First-principles data

Cu2GaInO4 (space group P-3m1, no. 164), Ga_Cu^{×}, supercell size: 32 atoms, reference: pure elements
functional: r2SCAN meta-GGA
formation energy E_f: 0.18 eV

zirconium titanate (space group Pmc21, no. 26), V_Ti^{×}, supercell size: 24 atoms, reference: pure elements
functional: DFT (PBEsol)
formation energy E_f: 15.87 eV

AsIn3P2 (space group P-3m1, no. 164), V_In^{×} (next to 3 As and 3 P), supercell size: 24 atoms, reference: pure elements
functional: LAK
remark: doubtful: it includes the strain energy of another functional's geometry
formation energy E_f: 2.06 eV

titanium nitride (space group I4/mmm, no. 139), V_Ti^{×}, (001) biaxial strain ε = +3.6%, 32-atom cell, Ti-rich limit
functional: PET-OMat-S (machine-learned potential)
formation energy E_f: 3.55 eV

Ba2NbO6Ti (space group P4/mmm, no. 123), V_Ba^{×}, supercell size: 30 atoms, reference: pure elements
functional: MACE-MPA-0 (machine-learned potential)
formation energy E_f: 2.88 eV

Ca2SnGe2 (space group P4/mbm), neutral Sn-on-Ca antisite, 30-atom cell, from the pure elements
functional: AM05
remark: doubtful: it includes the strain energy of another functional's geometry
formation energy E_f: 2.00 eV

CMo2N2Nb (space group P3m1, no. 156), V_Mo^{×} (next to 6 N), supercell size: 24 atoms, reference: pure elements
functional: r2SCAN meta-GGA
formation energy E_f: 1.83 eV

GaN (space group P63mc), neutral N interstitial, under +3.6% of biaxial strain in the (0001) plane, 36-atom cell, N-rich
functional: DFT-LDA
remark: doubtful: it includes the strain energy of another functional's geometry
formation energy E_f: 2.66 eV

HfO8Ti2V (space group Cmmm, no. 65), v_O^{×} (next to 1 Hf, 1 Ti and 1 V), supercell size: 24 atoms, reference: pure elements
functional: DFT (PBEsol)
formation energy E_f: 4.79 eV

Ti2CN (space group R-3m), neutral Ti vacancy, 28-atom cell, from the pure elements
functional: DFT (PBE)
remark: doubtful: it includes the strain energy of another functional's geometry
formation energy E_f: 5.57 eV

Co2Fe3Ni (space group P4/mmm, no. 123), V_Co^{×}, supercell size: 24 atoms, reference: pure elements
functional: DFT-LDA
formation energy E_f: 1.56 eV

In2GaAlN4 (space group P3m1), neutral N vacancy (next to 3 Al and 1 Ga), 32-atom cell, from the pure elements
functional: DFT (PBEsol)
remark: doubtful: it includes the strain energy of another functional's geometry
formation energy E_f: 4.55 eV

Al2InP3 (space group Imm2, no. 44), V_P^{×} (next to 3 Al and 1 In), supercell size: 30 atoms, reference: pure elements
functional: revPBE
remark: doubtful: it includes the strain energy of another functional's geometry
formation energy E_f: 3.54 eV

STeTi (space group P3m1, no. 156), Te_Ti^{×}, supercell size: 27 atoms, reference: pure elements
functional: PET-OMat-S (machine-learned potential)
remark: doubtful: it includes the strain energy of another functional's geometry
formation energy E_f: 4.70 eV

BGaSb2 (space group R3m, no. 160), V_Sb^{×} (next to 1 B and 3 Ga), supercell size: 28 atoms, reference: pure elements
functional: DFT (PBEsol)
formation energy E_f: 0.97 eV

alpha-Bi2O5Se, V_Bi^{×} (site 2 of 3), supercell size: 32 atoms, reference: pure elements
functional: r2SCAN meta-GGA
remark: doubtful: it includes the strain energy of another functional's geometry
formation energy E_f: 6.36 eV

SrCdZnAs2 (space group P3m1), neutral Zn-on-As antisite (next to 3 Cd and 1 Zn), 45-atom cell, from the pure elements
functional: DFT (PBEsol)
remark: doubtful
formation energy E_f: 2.31 eV

K2PdC2 (space group P-3m1), neutral Pd vacancy, 30-atom cell, from the pure elements
functional: r2SCAN meta-GGA
formation energy E_f: 1.56 eV

AlAs2Ga10InP10 (space group P1, no. 1), V_P^{×} (site 6 of 10), supercell size: 24 atoms, reference: pure elements
functional: r2SCAN+D3(BJ)-ATM
remark: doubtful: it includes the strain energy of another functional's geometry
formation energy E_f: 2.38 eV

sodium manganese dioxide (space group P2/c, no. 13), V_Mn^{×}, supercell size: 32 atoms, reference: pure elements
functional: DFT (PBE)
formation energy E_f: 3.75 eV

C4Hf2NbTa (space group P2/m, no. 10), V_C^{×} (next to 3 Hf, 1 Nb and 2 Ta), supercell size: 32 atoms, reference: pure elements
functional: DFT (PBE)
remark: doubtful: it includes the strain energy of another functional's geometry
formation energy E_f: 1.04 eV

cuprous oxide (space group P42/nnm, no. 134), V_O^{×}, (001) biaxial strain ε = +0.8%, 24-atom cell, Cu-rich limit
functional: DFT-LDA
remark: doubtful: it includes the strain energy of another functional's geometry
formation energy E_f: 1.32 eV

Li15Si4 (space group I-43d, no. 220), Si_i^{×}, Li-rich limit, 38-atom supercell
functional: PBE+D4
remark: doubtful: it includes the strain energy of another functional's geometry
formation energy E_f: 1.20 eV

B5N2P2As (space group Cm), neutral P-on-B antisite (site 3 of 5), 40-atom cell, from the pure elements
functional: DFT (PBE)
formation energy E_f: 1.90 eV

WMo3 (space group R-3m), neutral Mo vacancy, 32-atom cell, W-rich
functional: DFT (PBEsol)
formation energy E_f: 3.03 eV

griceite (lithium fluoride), Li_i^{×}, Li-rich limit, 54-atom supercell
functional: r2SCAN meta-GGA
remark: doubtful: it includes the strain energy of another functional's geometry
formation energy E_f: 5.08 eV

AsBGaSb (space group R3m, no. 160), V_Sb^{×}, supercell size: 28 atoms, reference: pure elements
functional: DFT (PBEsol)
formation energy E_f: 3.95 eV

HfZrTi2O8 (space group P2), neutral Hf-on-Ti antisite (site 1 of 2), 24-atom cell, from the pure elements
functional: MACE-MPA-0 (machine-learned potential)
formation energy E_f: -1.14 eV

C5PbSi4 (space group I-4, no. 82), Si_i^{×}, supercell size: 30 atoms, reference: pure elements
functional: r2SCAN meta-GGA
remark: doubtful: it includes the strain energy of another functional's geometry
formation energy E_f: 8.30 eV

MoSi4W (space group Cmmm, no. 65), Si_Mo^{×}, supercell size: 48 atoms, reference: pure elements
functional: PET-OMat-S (machine-learned potential)
formation energy E_f: 4.85 eV

HfNi2Sn2Zr (space group R3m, no. 160), V_Ni^{×} (next to 1 Hf, 4 Sn and 3 Zr), supercell size: 24 atoms, reference: pure elements
functional: LAK
remark: doubtful: it includes the strain energy of another functional's geometry
formation energy E_f: 1.68 eV

Ge2N4Si (space group Cc, no. 9), Si_Ge^{×} (site 2 of 2), supercell size: 28 atoms, reference: pure elements
functional: DFT (PBEsol)
remark: doubtful: it includes the strain energy of another functional's geometry
formation energy E_f: -2.19 eV